First-principles data

crystal	symmetry	case	functional	remark	result
silicon-I	-	Se at a substitutional site neighboring Ni at an interstitial site (Se_Si–Ni_i), charge +1, spin 1/2, about Cs symmetry, nucleus: Si with 3 Si at 2.33 to 2.35 Å and 1 Se at 2.46 Å, 4.14 Å from the atom with the most spin	DD-PBE0 on HSE06 geometries	probably depends on the cell's size	site spin magnetisation (Voronoi-cell integration) 0.093 electrons
amorphous SiO2 with 4.1 OH/nm²	-	band of the symmetric C-H stretch of CH3 bonded to C (one mode per cell) at the reacting site before the step O-H* + O-Ru(EtCp)* → (O)2Ru* + EtCpH (earlier: Ru(EtCp)(dmpd) binds at O-H and loses dmpd as Hdmpd; dmpd = 2,4-dimethylpentadienyl), 1.5 nm² per periodic cell	r²SCAN+rVV10	not checked against measurements; one small patch, and a learned potential made the glass	infrared intensity per cell for polarization perpendicular to the surface 5.9 km/mol
2H-WS2	P63/mmc	Ta on W's site next to interstitial H, 2H polytype, at the measured lattice, charge 0, atom: W with 1 H at 1.83 Å and 6 S at 2.39 to 2.44 Å, 1.8 Å from the defect	DFT (r2SCAN)	-	ground-state q_Bader(W) 1.44 e; change in W Bader charge relative to the perfect crystal 0.08 e
the reaction AlH2(hfac)* → AlH(hfac)* + H* on Al/Cu-terminated θ-CuAl2(101)	-	hfac: hexafluoroacetylacetonate	rev-vdW-DF2	this method missed its lab check; the barrier may be too low, as DFT didn't follow the whole path	reaction barrier measured from the adsorbed reactant 0.39 eV; TS energy vs. gas-phase reactant -1.63 eV
the reaction Al(CH3O)* → Al* + CH3O* on Al-terminated Al3Ta(110)	-	-	r²SCAN+rVV10//rev-vdW-DF2	the same calculation in rev-vdW-DF2 missed its lab check	reaction barrier measured from the adsorbed reactant 0.40 eV
RuHCl3* + H* -> RuCl3* + H2* on Al/Ru-terminated RuAl (110)	-	-	optB88-vdW//rev-vdW-DF2	the same calculation in rev-vdW-DF2 missed its lab check; the path's real top is probably higher; probably too high; only an estimate, as no saddle converged	barrier height from the separately adsorbed reactants 0.84 eV
gas-phase dissociative ionization e⁻ + Sc(SMe)3 → Sc(SMe)2 + SMe⁺ (rearranged) + 2 e⁻	-	-	r²SCAN-D4//ωB97X-D3(BJ)	not checked against measurements	thermodynamic threshold (T = 0 K) 11.76 eV
cubic copper (Cu)	No. 225	(100) cleavage through a layer of substitutional As on Cu sites, 3.92 As atoms/nm² (1 per 4 primitive surface cells), charge-neutral supercell, cleaved between atomic layers 1.79 Å apart	DFT (r2SCAN)	this method missed its lab check	segregation energy per As atom from the bulk to the relaxed fracture surface (negative for an embrittler) -1.22 eV; change in relaxed work of separation ΔW_sep/W_sep,0 relative to the pure crystal -22.0 %
bare AlN(10-10)	-	ordered monolayer of the thiol C11H24S (R-SH → RS* + H*, R = undecyl, H* on a surface anion), 3.24 molecules per nm², 1 per cell	optB88-vdW on rev-vdW-DF2 geometries	not checked against measurements	energy change per molecule on reaction of the gas with the uncoated surface (negative if energy is released) -4.25 eV
InP (F-43m) with C on 1.56% of the In sites (3.1×10²⁰ cm⁻³)	-	periodic array of neutral dopants, at the undoped r2SCAN+rVV10 lattice, site symmetry 3m	DFT (r2SCAN)	not checked against measurements; another form is close in energy, and other methods may prefer it	average linear lattice strain if the cell were allowed to relax -0.284 %; dopant lattice expansion coefficient β = (Δa/a)/N -9.26 Å3; calculated shift in band-gap energy when only the dopants' lattice strain is included 0.050 eV
alpha-calcium fluoride	-	La atom occupying a Ca lattice site neighboring H at an interstitial site (La_Ca–H_i), charge-state-specific ground-state geometry	hybrid DFT (HSE06)	not checked against measurements	lowest eigenvalue of the elastic dipole tensor in charge state 0 (positive for lattice expansion) 5.7 eV; P_2 (q = 0), elastic dipole tensor eigenvalue with P_1 ≤ P_2 ≤ P_3 (positive for expansion) 7.2 eV; highest principal component of the elastic dipole tensor, P_max (charge state 0, positive for expansion of the host) 7.2 eV
cubic gallium phosphide	-	Mg atom occupying a Ga lattice site neighboring a P vacancy (Mg_Ga–V_P), charge -1, spin 1/2, about Cs symmetry, nucleus: Ga with 4 P at 2.36 to 2.37 Å, 3.98 Å from the atom with the most spin	r²SCAN on HSE06 geometries	the isotropic part lacks core polarization; in a test radical the isotropic part was over 25% off the all-electron value	⁶⁹Ga isotropic hyperfine coupling 82.2 MHz; ⁶⁹Ga anisotropic hyperfine parameter b (A∥ = a + 2b) 4.01 MHz
TaN	P-6m2	free-standing 1.3 nm thick (0001) film, 9 atomic layers, both faces Ta-terminated, with 6.7 N atoms/nm² adsorbed in an ordered layer on the top face, 300 K, current along [1-100]	RPBE on rescaled r²SCAN geometries	not checked against measurements; a slightly lower magnetic state may exist	ballistic Landauer conductance per width 6.93 G₀/nm; ballistic conductance per unit cross-sectional area 0.410 ×10¹⁵ S/m²; conductance per unit cross section relative to bulk in the ballistic limit 9.91; CRTA conductivity divided by the bulk value at identical τ 8.43
reaction [Pd(NO3)(H2O)3]⁺ + NO3⁻ ⇌ [Pd(NO3)2(H2O)2] + H2O in water	-	ligand, in any protonation state: nitrate	PBE0-D3(BJ)/SMD//B3LYP-D4 with no outer waters	the same calculation in ωB97M-V/SMD missed its lab check; the method's mean absolute error on like measurements is 10.0 log units	log10 of the complex formation constant at 25 °C 2.7
NbAl3	I4/mmm	Ca on Nb's site	DFT (r2SCAN)	-	net Bader charge of calcium 1.03 e; Ca magnetic moment 0 Bohr magnetons; relaxation volume 13.1 Å3; shortest calcium-aluminum distance 2.79 Å
gaseous Cu(dmap)	-	name: (1-dimethylamino-2-propoxo)copper	G0W0@ωB97X-D3(BJ)//ωB97X-D3(BJ)	not checked against measurements	negative of the energy of occupied level 1 relative to vacuum, counted from the highest, degenerate levels grouped 7.3 eV; negative of the energy of occupied level 2 relative to vacuum, counted from the highest, degenerate levels grouped 7.7 eV; negative of the energy of occupied level 3 relative to vacuum, counted from the highest, degenerate levels grouped 8.7 eV; negative of the energy of occupied level 4 relative to vacuum, counted from the highest, degenerate levels grouped 8.9 eV; negative of the energy of occupied level 5 relative to vacuum, counted from the highest, degenerate levels grouped 9.2 eV; negative of the energy of occupied level 6 relative to vacuum, counted from the highest, degenerate levels grouped 9.6 eV
amorphous InGaZnO4 with 6.9 OH/nm²	-	band of the O-H stretch of OH bonded to Ga (one mode per cell) at the reacting site before the step O-SiH2(NEt2)* + H2O → O-SiH2(OH)* + HNEt2 (earlier: SiH2(NEt2)2 binds at O-H and loses NEt2 as HNEt2), 1.2 nm² per periodic cell	r²SCAN+rVV10	such values missed their lab check in r2SCAN+rVV10; one small patch, and a learned potential made the glass	harmonic frequency 3796 cm^-1; Morse-corrected vibrational frequency 3610 cm^-1; harmonic frequency with H replaced by D 2763 cm^-1
β-ZrF4(-111)	-	ligand transfer F* + Al(CH3)3 → CH3* + AlF(CH3)2, which hands CH3 to a top Zr atom (originally bonded to 6 F), 1.80 nm² cell	r²SCAN+rVV10	not checked against measurements	ΔE of the deepest bound state found vs. the separated reactants -1.67 eV; ΔE_rxn from the most strongly bound state found to the separated products 2.01 eV
amorphous In-Ga oxide (In:Ga = 1:5)	-	O atom (bonded to 3 Ga; 3.39 Å from the defect) at an O vacancy holding one H (charge +1; as H on metal; the missing O was bonded to 1 In and 2 Ga; nearest metals Ga at 1.7 Å, In at 2.2 Å, Ga at 2.8 Å, Ga at 3.0 Å and Ga at 3.3 Å)	LAK on r²SCAN geometries	such values missed their lab check; a learned potential made the glass; includes a lasting rearrangement of the glass	oxygen-17 quadrupolar coupling C_Q 5.19 MHz
monoclinic zirconia	No. 14	F atom occupying an O lattice site neighboring a Ti atom occupying a Zr lattice site (F_O–Ti_Zr), charge -1, spin 1, on the O site with 3 Zr at a mean 2.09 Å, about C1 symmetry, nucleus: O with 2 Zr at 1.99 to 2.07 Å and 1 Ti at 2.14 Å, 2.14 Å from the atom with the most spin	DD-PBE0 on HSE06 geometries	-	¹⁷O A_iso 3.50 MHz; axial component of the ¹⁷O hyperfine tensor, (A∥ − A_iso)/2 0.38 MHz; ¹⁷O nuclear quadrupole coupling e²Qq/h -0.62 MHz; site spin magnetisation (Voronoi-cell integration) 0.038 electrons
hexagonal niobium disilicide (NbSi2)	No. 180	In dissolved, rich limits from the elemental reference phases or the onset of spontaneous vacancy formation, neglecting secondary compound phases	RPBE on r²SCAN geometries	the same calculation in r2SCAN missed its lab check	equilibrium E_a for Si-vacancy-assisted diffusion from the ground-state site, Nb-rich 2.13 eV; Si-rich equilibrium activation enthalpy of diffusion via V_Si, with its most stable site as the zero of energy 2.92 eV
β-Si3N4(0001) with 6.0 OH and 6.0 NH per nm²	-	band of the bend of OH bonded to Si (mixed with the antisymmetric Si-N stretch of NH bonded to two Si; Si-O stretch of OH bonded to Si; the higher in wavenumber of 2 such; one mode per cell) at the reacting site after the step O-H* + HfCl4 → O-HfCl3* + HCl, 1.5 nm² cell	r²SCAN+rVV10	not checked against measurements; the product may have lower forms	infrared intensity per cell for polarization perpendicular to the surface 1.7 km/mol
cubic zirconium carbide (ZrC)	No. 225	Fe diffusing by the vacancy mechanism, substituting for C, as a complex with a vacant C site	optB86b-vdW on r²SCAN geometries	not checked against measurements; activation energies built on it missed their lab check	3D migration barrier 2.11 eV; peak energy of the highest impurity–vacancy exchange step, measured from the most strongly bound impurity–vacancy pair 0.19 eV
beta-Ga2O3	No. 12	Tc-for-Ga substitution, charge +1, spin 3/2, on the Ga site with 6 O at a mean 2.00 Å, about Cs symmetry, nucleus: Ga with 6 O at 1.92 to 2.13 Å, 3.1 Å from the atom with the most spin, mean of 2 alike	DD-PBE0 on HSE06 geometries	-	e²qQ/h for ⁶⁹Ga 11.7 MHz; site spin magnetisation (Voronoi-cell integration) 0.008 electrons
substitutionally Ta-doped MgZnO2 (Pmc21, 6.25% of Mg sites, 1.3×10²¹ cm⁻³)	-	ordered alloy, periodic array of neutral dopants, at the undoped r2SCAN lattice, site symmetry 1, no spin-orbit coupling	TASK on r²SCAN geometries	not checked against measurements; another form is close in energy, and other methods may prefer it	Fermi level position above the CBM 0.693 eV
tetragonal (P42/nmc) ZrO2 with Mg on 6.25% of the cation sites and compensating vacancies on 3.12% of the O sites	-	clamped to the polar phase's (111) plane at 0% biaxial strain, in its own lowest orientation, one quasi-random Zr30Mg2O62 cell	HSE06 on r²SCAN+rVV10 geometries	not checked against measurements	ΔE_HOMO relative to the polar Pca2_1 film, aligned at the anions -0.20 eV; CBO with respect to the polar Pca21 film, aligned at the anions 0.14 eV
surface reaction Co(tmeda)Cl2(a) + SiI3(a) → Co(tmeda)Cl(a) + SiClI3(a) on a slab of Si-terminated CoSi2(111)	-	tmeda: tetramethylethylenediamine	harmonic transition-state theory on r²SCAN+rVV10//rev-vdW-DF2	the same calculation in rev-vdW-DF2 missed its lab check on barriers; close to its periodic image, so may depend on the cell's size; the path may rise further; the barrier may be far too high, as the path may not begin at the reactant's lowest pose; only an estimate, as no saddle converged	log10 of the forward reaction rate per site in s⁻¹ at unit coverages and 200 °C -8.7; log10 of the forward reaction rate per site in s⁻¹ at unit coverages and 300 °C -5.0; log10 of the forward reaction rate per site in s⁻¹ at unit coverages and 400 °C -2.4
amorphous ternary oxide containing indium and gallium in a mole ratio of 1 to 2	-	O atom (bonded to 1 In and 2 Ga; 2.71 Å from the defect) at an O vacancy holding one H (charge +1; as H on metal; the missing O was bonded to 2 Ga; nearest metals Ga at 1.8 Å, Ga at 2.0 Å, Ga at 2.7 Å, In at 3.3 Å and In at 3.6 Å)	LAK on r²SCAN geometries	such values missed their lab check; a learned potential made the glass	oxygen-17 quadrupolar coupling C_Q 5.01 MHz
W substituting for Al at the coincidence interface of Al3Sc(111) with N-terminated wurtzite AlN(000-1)	-	one solute atom per 1.16 nm², matched at 4:13 surface cells, rotated by 13.9°, AlN strained by 3.2% and 3.2%	RPBE	the same calculation in r2SCAN missed its lab check; an idealized interface, with no sites tried inside the AlN; the conductor would break within itself first; the fracture surfaces are metastable	ΔW_sep per solute atom (Rice-Wang), solute on the Al3Sc fracture surface, negative for embrittlement 0.73 eV
cubic tungsten (W)	No. 229	foreign Si atom on the (110) crystal face, unreconstructed vicinal (5 4 -1) surface, steps along [1-11], terrace width 11.6 Å, one Si per 8.2 Å of step length, Si substituting for a step-edge W atom	DFT (PBEsol)	-	vertical distance above the unrelaxed step edge -0.17 Å; Δx from the unrelaxed step edge (+x towards the lower terrace) -0.10 Å; shortest silicon-tungsten distance 2.59 Å
bare Pt(111)	-	ordered monolayer of the phosphonic acid C4H11O3P (R-PO(OH)2 → RPO3H* + ½ H2, R = butyl), 5 molecules per nm², 1 per cell	r²SCAN+rVV10 on rev-vdW-DF2 geometries	this kind of calculation missed its lab check; such changes were mostly too negative; includes a rearrangement of the surface	work function change upon coating -2.29 eV
amorphous ternary oxide containing gallium and zinc in a mole ratio of 5 to 1	-	Ga atom (bonded to 5 O at 1.86 to 2.06 Å), pristine, quenched model 5	DFT (r2SCAN)	such values missed their lab check; a learned potential made the glass	gallium-71 quadrupolar coupling C_Q -8.0 MHz; electric-field-gradient (EFG) asymmetry η 0.28